Computed values

Mo(CO)2(NO)* → Mo(CO)2* + NO* on Mo(111) by harmonic transition-state theory on r²SCAN+rVV10//rev-vdW-DF2 (remark: the same calculation in rev-vdW-DF2 missed its lab check on barriers) -> log10 kf(200 °C) in s⁻¹ 8.0, log10 kf(300 °C) in s⁻¹ 8.9, log10 kf(400 °C) in s⁻¹ 9.5, log₁₀(k_−1/s⁻¹), reverse step, per site with θ = 1 for each reacting adsorbate, T = 300 °C 10.5
reaction of adsorbed AlH(CH3)2 with adsorbed TiBr4 to give adsorbed AlH(CH3)2Br and adsorbed TiBr3 on Al-terminated γ-TiAl(110) by harmonic transition-state theory on rev-vdW-DF2 (remark: this method missed its lab check on barriers; the barrier may be too low, as DFT didn't follow the whole path) -> 200 °C forward rate constant per site at unit coverages, log10(k/s⁻¹) -2.1, 300 °C forward rate constant per site at unit coverages, log10(k/s⁻¹) 0.5, 400 °C forward rate constant per site at unit coverages, log10(k/s⁻¹) 2.3
the reaction RuO(acac)* → RuO* + acac* on Ru(0001), acac: acetylacetonate by harmonic transition-state theory on RPBE//rev-vdW-DF2 (remark: close to its periodic image, so may depend on the cell's size; the barrier may be too low, as DFT didn't follow the whole path) -> log10 kf(200 °C) in s⁻¹ 3.4, log10 kf(300 °C) in s⁻¹ 5.1, log10 kf(400 °C) in s⁻¹ 6.3, log₁₀(k_−1/s⁻¹), reverse step, per site with θ = 1 for each reacting adsorbate, T = 300 °C 4.1
the reaction SiH2N(C(CH3)(NCH(CH3)2))(CH(CH3)2)* → iPr-amd* + SiH2* on Co/Si-terminated CoSi(100), iPr-amd: N,N'-diisopropylacetamidinate by harmonic transition-state theory on rev-vdW-DF2 (remark: this method missed its lab check on barriers) -> log10 kf(200 °C) in s⁻¹ 10.5, log10 kf(300 °C) in s⁻¹ 10.7, log10 kf(400 °C) in s⁻¹ 10.9, log₁₀(k_−1/s⁻¹), reverse step, per site with θ = 1 for each reacting adsorbate, T = 300 °C 7.7
reaction Al(CH3)3Cl* + Ir(CO)3* → Ir(CH3)(CO)3* + Al(CH3)2Cl* on the Al/Ir-terminated IrAl(110) surface by harmonic transition-state theory on r²SCAN+rVV10//rev-vdW-DF2 (remark: the same calculation in rev-vdW-DF2 missed its lab check on barriers; only an estimate, as no saddle converged) -> 200 °C forward rate constant per site at unit coverages, log10(k/s⁻¹) 2.1, 300 °C forward rate constant per site at unit coverages, log10(k/s⁻¹) 3.7, 400 °C forward rate constant per site at unit coverages, log10(k/s⁻¹) 4.8, log₁₀(k_−1/s⁻¹), reverse step, per site with θ = 1 for each reacting adsorbate, T = 300 °C -3.9
the reaction TiI* → Ti* + I* on Si-terminated TiSi(210) (axes b < c < a) by harmonic transition-state theory on RPBE//rev-vdW-DF2 -> log10 kf(200 °C) in s⁻¹ 0.7, log10 kf(300 °C) in s⁻¹ 2.9, log10 kf(400 °C) in s⁻¹ 4.4, log₁₀(k_−1/s⁻¹), reverse step, per site with θ = 1 for each reacting adsorbate, T = 300 °C 13.1
reaction CCHCHCHC* → CHCHCHC* + C* on Si-terminated hexagonal MoSi2(10-11) by harmonic transition-state theory on RPBE//rev-vdW-DF2 (remark: the saddle has no imaginary mode on a rigid slab; the surface itself rearranges; the barrier may be too low, as DFT didn't follow the whole path) -> log10 kf(200 °C) in s⁻¹ -9.0, log10 kf(300 °C) in s⁻¹ -5.3, log10 kf(400 °C) in s⁻¹ -2.6, log₁₀(k_−1/s⁻¹), reverse step, per site with θ = 1 for each reacting adsorbate, T = 300 °C -1.1
SiClF(a) → SiF(a) + Cl(a) on the Si-terminated (112) face of the tetragonal polymorph of WSi2 by harmonic transition-state theory on RPBE//rev-vdW-DF2 -> log10 kf(200 °C) in s⁻¹ 8.9, log10 kf(300 °C) in s⁻¹ 9.5, log10 kf(400 °C) in s⁻¹ 10.0
the reaction HCN* → CN* + H* on Si-terminated C49-TiSi2(021) (axes a < c < b) by harmonic transition-state theory on RPBE//rev-vdW-DF2 -> log10 kf(200 °C) in s⁻¹ 3.5, log10 kf(300 °C) in s⁻¹ 5.2, log10 kf(400 °C) in s⁻¹ 6.4, log₁₀(k_−1/s⁻¹), reverse step, per site with θ = 1 for each reacting adsorbate, T = 300 °C 7.5, log10 of the reaction probability per gas-surface collision at 300 °C -2.6
reaction HCl* → Cl* + H* on Si-terminated CoSi2(111) precovered with 5.4 SiCl per nm², A = 1.12 nm² by harmonic transition-state theory on RPBE//rev-vdW-DF2 (remark: the reactant is unbound in this method, so this means little) -> log10 kf(200 °C) in s⁻¹ 9.2, log10 kf(300 °C) in s⁻¹ 9.7, log10 kf(400 °C) in s⁻¹ 10.1
N2H4(ads) → 2 NH2(ads) on Rh(111) with 4.0 preadsorbed Cl atoms per nm², A = 1.01 nm² by harmonic transition-state theory on rev-vdW-DF2 (remark: this method missed its lab check on clean surfaces' barriers) -> log10 kf(200 °C) in s⁻¹ 9.3, log10 kf(300 °C) in s⁻¹ 10.0, log10 kf(400 °C) in s⁻¹ 10.5, log₁₀(k_−1/s⁻¹), reverse step, per site with θ = 1 for each reacting adsorbate, T = 300 °C 0.4
ligand-dissociation step Ir(CH3C(O)CC(CH3)O)* ⟶ Ir* + CH3C(O)CC(CH3)O* at the Ir(111) surface by harmonic transition-state theory on rev-vdW-DF2 (remark: this method missed its lab check on barriers) -> log10 kf(200 °C) in s⁻¹ 3.7, log10 kf(300 °C) in s⁻¹ 5.5, log10 kf(400 °C) in s⁻¹ 6.7, log₁₀(k_−1/s⁻¹), reverse step, per site with θ = 1 for each reacting adsorbate, T = 300 °C 7.7
the reaction Mo(NH)(OH)* → MoO(NH)* + H* on Mo/N-terminated β-Mo2N(001) by harmonic transition-state theory on optB88-vdW//rev-vdW-DF2 (remark: the same calculation in rev-vdW-DF2 missed its lab check on barriers) -> log10 kf(200 °C) in s⁻¹ 4.0, log10 kf(300 °C) in s⁻¹ 5.5, log10 kf(400 °C) in s⁻¹ 6.5, log₁₀(k_−1/s⁻¹), reverse step, per site with θ = 1 for each reacting adsorbate, T = 300 °C -0.6
CH3C(CH2)O(ads) → CH3C(CH)O(ads) + H(ads) on TiN(100) with mixed N/Ti termination by harmonic transition-state theory on r²SCAN+rVV10//rev-vdW-DF2 (remark: the same calculation in rev-vdW-DF2 missed its lab check on barriers) -> log10 kf(200 °C) in s⁻¹ -0.6, log10 kf(300 °C) in s⁻¹ 1.7, log10 kf(400 °C) in s⁻¹ 3.3, log₁₀(k_−1/s⁻¹), reverse step, per site with θ = 1 for each reacting adsorbate, T = 300 °C 8.5
reaction Al(CH3CH(CH2)CH3)(N(CH3)2)* → Al(CH3CH(CH2)CH3)* + N(CH3)2* on Al-terminated Al3Ta(110) by harmonic transition-state theory on RPBE//rev-vdW-DF2 -> log10 kf(200 °C) in s⁻¹ 3.8, log10 kf(300 °C) in s⁻¹ 5.5, log10 kf(400 °C) in s⁻¹ 6.7, log₁₀(k_−1/s⁻¹), reverse step, per site with θ = 1 for each reacting adsorbate, T = 300 °C 8.7
N2H4* + Cl* -> NH2NH* + HCl* on Ni (111) by harmonic transition-state theory on r²SCAN+rVV10//rev-vdW-DF2 (remark: the same calculation in rev-vdW-DF2 missed its lab check on barriers; probably too high; only an estimate, as no saddle converged) -> 200 °C forward rate constant per site at unit coverages, log10(k/s⁻¹) 0.4, 300 °C forward rate constant per site at unit coverages, log10(k/s⁻¹) 2.8, 400 °C forward rate constant per site at unit coverages, log10(k/s⁻¹) 4.6, log₁₀(k_−1/s⁻¹), reverse step, per site with θ = 1 for each reacting adsorbate, T = 300 °C 11.6
CH3C(C)CH2(ads) → CH3C(C)CH(ads) + H(ads) on CoAl(110) with mixed Al/Co termination by harmonic transition-state theory on RPBE//rev-vdW-DF2 -> log10 kf(200 °C) in s⁻¹ 4.2, log10 kf(300 °C) in s⁻¹ 5.8, log10 kf(400 °C) in s⁻¹ 6.8, log₁₀(k_−1/s⁻¹), reverse step, per site with θ = 1 for each reacting adsorbate, T = 300 °C 5.4
reaction of adsorbed Hf(NH2)Br to give adsorbed Hf(HBr)(NH) on a slab of HfN(100) terminated by Hf/N by harmonic transition-state theory on RPBE//rev-vdW-DF2 (remark: the program warned about an electronic state; probably too high; only an estimate, as no saddle converged) -> log10 kf(200 °C) in s⁻¹ -13.0, log10 kf(300 °C) in s⁻¹ -8.1, log10 kf(400 °C) in s⁻¹ -4.7
step Cu(P(CH3)3)* → Cu* + P(CH3)3* on the Al-terminated θ-CuAl2(001) surface by harmonic transition-state theory on r²SCAN+rVV10//rev-vdW-DF2 (remark: the same calculation in rev-vdW-DF2 missed its lab check on barriers) -> log10 kf(200 °C) in s⁻¹ 2.9, log10 kf(300 °C) in s⁻¹ 4.6, log10 kf(400 °C) in s⁻¹ 5.8
reaction Ni(CH2CHCH2)(Cp)* → Ni(CH2CHCH2)* + (Cp)* on Al/Ni-terminated NiAl(110) precovered with 2.1 CH2CHCH2 per nm², A = 0.94 nm² by harmonic transition-state theory on optB88-vdW//rev-vdW-DF2 (remark: the same calculation in rev-vdW-DF2 missed its lab check on clean surfaces' barriers; a lower path may have been missed; DFT didn't follow the whole path; may be too fast, as any rise to the separated fragments isn't counted) -> log10 kf(200 °C) in s⁻¹ 2.7, log10 kf(300 °C) in s⁻¹ 4.7, log10 kf(400 °C) in s⁻¹ 6.0, log10 of the reactive uptake coefficient at 300 °C, excluding site blocking by the layer -5.2
the reaction BC* → B* + C* on Al-terminated Al3Ti(110) by harmonic transition-state theory on r²SCAN+rVV10//rev-vdW-DF2 (remark: the same calculation in rev-vdW-DF2 missed its lab check on barriers; the saddle has no imaginary mode on a rigid slab; the surface itself rearranges) -> log10 kf(200 °C) in s⁻¹ -10.4, log10 kf(300 °C) in s⁻¹ -6.3, log10 kf(400 °C) in s⁻¹ -3.4
elementary step CH3C(N)NC(CH2)CHO* + * → CH3C(N)NC(CH2)CO* + H* on Cu(111) by harmonic transition-state theory on r²SCAN+rVV10//rev-vdW-DF2 (remark: the same calculation in rev-vdW-DF2 missed its lab check on barriers) -> log10 kf(200 °C) in s⁻¹ 3.8, log10 kf(300 °C) in s⁻¹ 5.5, log10 kf(400 °C) in s⁻¹ 6.7, log₁₀(k_−1/s⁻¹), reverse step, per site with θ = 1 for each reacting adsorbate, T = 300 °C 8.2
the reaction AlH3* → AlH2* + H* on W(110) by harmonic transition-state theory on r²SCAN+rVV10//rev-vdW-DF2 (remark: the same calculation in rev-vdW-DF2 missed its lab check on barriers) -> log10 kf(200 °C) in s⁻¹ 12.9, log10 kf(300 °C) in s⁻¹ 12.9, log10 kf(400 °C) in s⁻¹ 12.9, log₁₀(k_−1/s⁻¹), reverse step, per site with θ = 1 for each reacting adsorbate, T = 300 °C 10.8, log10 of the reaction probability per gas-surface collision at 300 °C 0.0
dissociation of adsorbed SiH2F2 into SiH2F* and F* on Si-terminated NbSi2(10-12) by harmonic transition-state theory on RPBE//rev-vdW-DF2 -> log10 kf(200 °C) in s⁻¹ 7.0, log10 kf(300 °C) in s⁻¹ 8.0, log10 kf(400 °C) in s⁻¹ 8.7, log₁₀(k_−1/s⁻¹), reverse step, per site with θ = 1 for each reacting adsorbate, T = 300 °C 8.4, log10 of the reaction probability per gas-surface collision at 300 °C -7.8